Formula  Symmetry  System  Theory  Remark  Result
gas-phase dissociative ionization e⁻ + Ti(MeCp)I3 → TiI3⁺ + MeCp + 2 e⁻  -  -  B2GP-PLYP-D3(BJ)//ωB97X-D3(BJ)  not checked against measurements  thermochemical reaction threshold ΔE(0 K) 11.62 eV
InGaZnO4  P2/m  Si on Ga's site next to a vacancy of In, Ga and Zn ordered in rows, charge -2, on the In site with 6 O at 2.15 to 2.21 Å  r²SCAN  -  q_Bader(Zn) for one atom 4.4 Å from the defect center 1.33 e; q_Bader(Ga) for one atom 4.4 Å from the defect center 1.92 e
Ruddlesden-Popper form of Sr4Ti3O10  -  (001) film at +0.5% biaxial strain, space group Cmc21, the ideal Ruddlesden-Popper cell's axes a ≤ b  GGA-PBEsol  the same calculation in PBEsol on the r2SCAN+rVV10 structure missed its lab check; its symmetry isn't settled  high-frequency dielectric constant along a 5.71; high-frequency dielectric constant along b 5.71; optical-frequency dielectric constant for E ∥ c 5.52
short-circuited Pt/PbTiO3/Pt heterostructure (tetragonal P4mm film, all layers (001)-oriented)  -  17 cation planes thick, ending in PbO, fcc Pt strained to fit the film, abrupt single-domain model, with Ca in place of all the outermost cations at its top interface, polarized away from the top interface  RPBE on r²SCAN+rVV10 geometries  not checked against measurements  out-of-plane internal field E_int in the film (positive if parallel to the polarization) -1.4 MV/cm
MoOCl2 adsorbed on the Si-terminated (10-11) surface of hexagonal MoSi2  -  -  rev-vdW-DF2  -  molybdenum–oxygen bond length in the adsorbate 2.01 Å
F in place of O at the 180° domain wall on (010) in polar orthorhombic (Pca21) HfO2  -  with the tetragonal pattern kept and the polar layers in register, charge +1, defect at (0.25, 0.25, 0.25) of the non-polar parent's cell, 4-fold O site, one defect per 53 Å² of wall, wall moving with oxygen staying in its cation tetrahedron  PBEsol on r²SCAN+rVV10 geometries  not checked against measurements; uncorrected for its images' field, which can attract the wall  energy barrier for the DW to step through the point defect, easy direction of motion 0.016 eV; barrier to the wall stepping through the defect in the less favorable direction 0.421 eV; overall energy barrier for the domain wall to pass the defect, easier direction 0.738 eV; ΔE_barrier for the DW to pass the defect, overall, harder direction 0.739 eV
Cl atom transfer from adsorbed SiCl3 to the Si-terminated (112) surface of tetragonal WSi2, leaving SiCl2*  -  -  harmonic transition-state theory on RPBE//rev-vdW-DF2  -  log10 of the forward rate coefficient in s⁻¹ at 200 °C 5.8; log10 of the forward rate coefficient in s⁻¹ at 300 °C 7.0; log10 of the forward rate coefficient in s⁻¹ at 400 °C 7.8; 300 °C reverse rate constant per site at unit coverages, log10(k/s⁻¹) 5.3
Si–Si bond-breaking reaction in H2O solution between the F⁻ anion and an edge Si(OH)2-Si unit of the H-saturated Si10 cage representing a silicon (100) facet  -  1 M etchant, 3 more waters treated explicitly, associative channel  ωB97M-V/C-PCM//B3LYP-D4  this method missed its lab check  free energy of the pre-reaction complex with respect to the isolated reactants at 25 °C 9.9 kJ mol⁻¹; activation free energy from the separated reactants to the first transition state (Si–F bond formation) at 25 °C 32.6 kJ mol⁻¹; Gibbs free energy of the first intermediate (adduct) relative to the separated reactants at 25 °C 17.0 kJ mol⁻¹; ΔG‡ of TS2 (Si–Si scission, 25 °C) measured from the separated reactants 15.6 kJ mol⁻¹; relative free energy of the bond-cleaved second intermediate bearing a new group on its center (25 °C, sum of isolated reactants set to zero) -3.7 kJ mol⁻¹; ΔG(separated reactants → H-transfer TS3) at 25 °C 14.0 kJ mol⁻¹
calcium monosilicide (CaSi)  Cmcm  off-center O on the Si site  r²SCAN  a host atom left its site as it relaxed  ΔV_rel, 192-site supercell 4.2 Å3; nearest defect atom–Ca distance 2.14 Å; off-center displacement of the O defect atom 1.36 Å; Bader charge of the O defect atom -1.51 e
cubic BAs  F-43m  S on As's site, charge +1, no free-carrier scattering, 1e20 defects/cm³, 300 K, relaxation-time approximation  r²SCAN + T-matrix and Boltzmann transport  this method missed its lab check on dopants that give free carriers  upper cutoff frequency for 50% of the cumulative phonon thermal conductivity 3.9 THz; cutoff phonon mean free path for 50% accumulation of κ_lat 370 nm
orthorhombic tungsten phosphide  -  r2SCAN cell and atomic positions, with c > a > b  PBEsol + Boltzmann transport with a constant mean free path  not checked against measurements  three-axis average of the transverse orbital MR at a field-mean free path product of 100 T nm 0.91 %; three-axis average of the transverse orbital MR at a field-mean free path product of 1000 T nm 30 %; three-axis-averaged longitudinal orbital magnetoresistance at Bλ = 100 T·nm 0.47 %; three-axis-averaged longitudinal orbital magnetoresistance at Bλ = 1000 T·nm 12 %
α-Al2O3  R-3c  interstitial Au, net spin 0 μB at charge +1 and 1 μB at charge 0, in a metastable form at charge 0  r²SCAN  one charge is never the lowest (negative U); it has rearranged away from the named sites  mass-weighted displacement ΔQ between charge states +1 and 0 4.63 amu^½ Å; max. atomic displacement, +1/0 0.43 Å
2×1-reconstructed Si(001), otherwise H-terminated  -  reaction Si2H6(g) → SiH3* + SiH3* (dissociative adsorption; SiH3 goes to the Si atom and SiH3 to the Sn atom) at the two atoms of one dimer (bare Si and bare Sn), surface supercell of 2.36 nm²  r²SCAN+rVV10  this method missed its lab check on barriers; one fragment hasn't reached its own site  activation energy from the adsorbed state 0.44 eV; transition state energy with respect to the isolated reactants -0.10 eV; energetic span of the reaction path (largest rise from any state to a later one) 0.44 eV
nickel monoaluminide (NiAl)  Pm-3m  Re_Al defect  PBEsol + defect scattering theory  not checked against measurements; it's magnetic in only some functionals  residual resistivity increase per at.% of defects, dilute limit 20.8 μΩ cm per at.%
H⁻ + TiHF⁺ ion-pair channel of gas-phase TiH2F under electron impact  -  -  CCSD(T)//ωB97X-D3(BJ)  not checked against measurements  thermochemical reaction threshold ΔE(0 K) 9.68 eV
lead-doped tetragonal HfO2 (space group P42/nmc) with Pb on 6.25% of its cation sites and compensating vacancies on 3.12% of its O sites  -  unstressed, disorder represented by a single Hf30Pb2O62 quasirandom cell  r²SCAN+rVV10  the tetragonal cell is distorted, and is tetragonal only on average  mean Born dynamical charge of Pb 3.41 e; mean Born dynamical charge of Hf 5.22 e; mean Born dynamical charge of O -2.64 e
amorphous In-Ga-Zn oxide (In:Ga:Zn = 2:1:3)  -  Zn atom (bonded to 5 O; 3.42 Å from the defect) at an O vacancy holding one H (charge -1; as H on metal; the missing O was bonded to 1 In, 1 Ga and 2 Zn; nearest metals In at 1.9 Å, Ga at 1.9 Å, Zn at 2.4 Å, Zn at 2.4 Å and Zn at 3.4 Å)  r²SCAN  such values missed their lab check; a learned potential made the glass; it may ionize in a larger cell; metals trap two of the electrons, and in HSE06 such forms are almost never as stable as charge +1  QCC C_Q for Zn-67 -22.6 MHz; electric field gradient asymmetry parameter 0.60
NiHf4P  P4/mcc  structure optimized with r2SCAN  HSE06 + Boltzmann transport with a constant mean free path  the same calculation in r2SCAN missed its lab check; a component's sign depends on the scattering that is assumed  weak-field ordinary Hall coefficient at 295 K with the magnetic field along the a axis -1.74 ×10⁻¹⁰ m³/C; 295 K low-field ordinary Hall coefficient (B along c, electrons negative, holes positive) -9.70 ×10⁻¹⁰ m³/C; ordinary ⟨RH⟩ (295 K, B → 0, orientation average) -4.39 ×10⁻¹⁰ m³/C
amorphous In-Ga-Zn oxide (In:Ga:Zn = 1:1:2)  -  O atom (bonded to 1 In and 2 Zn; 2.82 Å from the defect) at an O vacancy holding one H (charge -1; as H on metal; the missing O was bonded to 1 In, 1 Ga and 2 Zn; nearest metals In at 1.7 Å, In at 2.1 Å, Zn at 2.2 Å, Ga at 2.7 Å and Zn at 3.2 Å)  r²SCAN  not checked against measurements; a learned potential made the glass; metals trap two of the electrons, and in HSE06 such forms are almost never as stable as charge +1; includes a lasting rearrangement of the glass; without the cell's charged background, about 0.2 eV higher per unit of positive charge; with the core hole its sign may differ  O 1s BE shift (initial state only) vs. mean O BE of the defect-free film -0.01 eV; change in the atom's initial-state O 1s binding energy on introducing the defect 0.11 eV
amorphous Ta2O5 surface with an OH density of 4.7 nm⁻²  -  reaction O-H* + Ru(EtCp)(dmpd) → O-Ru(EtCp)* + Hdmpd (Ru(EtCp)(dmpd) = (2,4-dimethylpentadienyl)(ethylcyclopentadienyl)ruthenium), supercell area of 1.27 nm²  HSE06-D3(BJ)//r²SCAN+rVV10  r2SCAN+rVV10 missed its lab check on barriers; a lower path may exist; one patch of a glass that a learned potential made; the saddle may be that of another motion; the slab has a lower form  activation barrier from the adsorbed state 0.79 eV; TS energy relative to separated reactants -0.89 eV
gaseous In(acac)3⁻  -  doublet, anion of: tris(acetylacetonato)indium  ωB97X-D3(BJ)  -  ZPVE 9.136 eV
free-standing single layer of 1T-HfS2 with one adsorbed platinum atom  -  -  rev-vdW-DF2  -  thermodynamically stable charge state with the Fermi level at mid-gap 0.00 e
gas-phase ion-pair formation e⁻ + Ti(NMe2)2 → Ti(NMe2)⁺ + NMe2⁻ + e⁻  -  -  B2GP-PLYP-D3(BJ)//ωB97X-D3(BJ)  not checked against measurements; an electronic state is unsure  thermochemical reaction threshold ΔE(0 K) 9.04 eV
reaction S(O)2(OH)(OOH) + GeH2(SiH3)2 → H2SO4 + GeH2(SiH3)(OSiH3) in aqueous solution  -  solutes in molecular (undissociated) form, 1 M in pure water, implicit solvation only  LC-ωPBE-D3(BJ)/SMD//B3LYP-D4  checked against only a few measurements  change in Gibbs energy on reaction at 25 °C -437.4 kJ mol⁻¹
conversion of surface-bound SiIOC(CH3)(CHC(CH3)(O)) to surface-bound SiOC(CH3)(CHC(CH3)(O)) plus one I adatom on the silicon-terminated (011) face of IrSi (b the shortest axis, c the longest)  -  -  rev-vdW-DF2  not checked against measurements  energy of reaction with all species adsorbed separately 0.40 eV
gas-phase ligand-exchange reaction TiF4 + SiH2Cl2 → TiClF3 + SiH2ClF  -  -  PW6B95-D3(BJ)//ωB97X-D3(BJ)  not checked against measurements  ΔH_rxn at 298 K -18.3 kJ mol⁻¹
AlPdLu  P-62m  -  RPBE  not checked against measurements; the lattice has imaginary phonons at 295 K in one or more functionals  ħ²ω_p² (Drude, E ∥ a) 14.0 eV²; (ħω_p,c)² 31.7 eV²
gaseous H2  -  10 Pa diluted in 100 Pa N2  unimolecular rate theory on PBE0-D3(BJ)  the same calculation in ωB97M-V missed its lab check on main-group rates  log10 of an upper bound on the total one-step unimolecular decomposition rate in s⁻¹ at 100 °C -50.1; log10 of an upper bound on the total one-step unimolecular decomposition rate in s⁻¹ at 200 °C -37.9; log10 of an upper bound on the total one-step unimolecular decomposition rate in s⁻¹ at 300 °C -30.1; log10 of an upper bound on the total one-step unimolecular decomposition rate in s⁻¹ at 400 °C -24.5
monoclinic zirconium dioxide  P21/c  Ti_i defect  HSE  a lower state may be missing; less sure for a partly filled d or f shell; a charge may not be stable; the host's gap may be too narrow; this method missed its lab check  ε(+1/0) − Ev 4.67 eV; Ec − ε(+1/0) 0.60 eV; ε(0/-1) − Ev 4.75 eV; Ec − ε(0/-1) 0.51 eV; ε(-1/-2) − Ev 5.14 eV; Ec − ε(-1/-2) 0.12 eV
gaseous RuOI  -  name: iodooxoruthenium  B2GP-PLYP-D3(BJ)//ωB97X-D3(BJ)  not checked against measurements; a ground state's spin is unsure  adiabatic ionization energy 8.78 eV; adiabatic EA 2.45 eV
indium phosphide (InP)  F-43m  H interstitial at the P-core 90° Shockley partial dislocation, Burgers vector 1/6⟨112⟩, line along ⟨110⟩, glide plane (111), core structure: glide set, with the double-period reconstruction, one defect per 16.7 Å of line  r²SCAN  -  shortest interatomic distance from H in the bulk crystal (charge state +1) 1.42 Å; Löwdin atomic charge on H in the bulk (q = +1) -0.02 e
zinc blende SiGe  F-43m  Re_Si defect, ordered alloy, total magnetic moment 1 μB for q = 0 and 0 μB for q = -1  DD-r²SCAN  such barriers missed their lab check, and real ones can be far lower  classical electron-capture energy barrier from the crossing of the configuration-coordinate curves, initial charge 0 1.87 eV; non-radiative electron-capture barrier by Marcus theory, starting from charge state 0 2.12 eV; Eb (Marcus), hole capture, q = -1 0.79 eV